Calculated properties

Crystal & Space group & System & Functional & Remark & Result \\
\hline
diamond cubic Si & Fd-3m & C on Si's site next to Zn on Si's site, charge -2, C3v symmetry, local vibrational mode: the only one, 2-fold degenerate & PBEsol at r2SCAN's lattice & - & harmonic wavenumber (64-site cell, one k-point) 674 cm-1 \\
SiO$_{2}$(101) (α-cristobalite, 4.9 single silanols/nm²) & - & band of the Si-O stretch of OH bonded to Si (mixed with the bend of OH bonded to Si; motion of the slab's own bonds; 3 modes per cell) at the reacting site before the step O-H* + Mo(NtBu)2(NMe2)2 → O-Mo(NtBu)2(NMe2)* + HNMe2, computational cell 1.6 nm² in area & r2SCAN+rVV10 & such values missed their lab check in r2SCAN+rVV10 & harmonic wavenumber (intensity-weighted mean) 913 cm-1 \\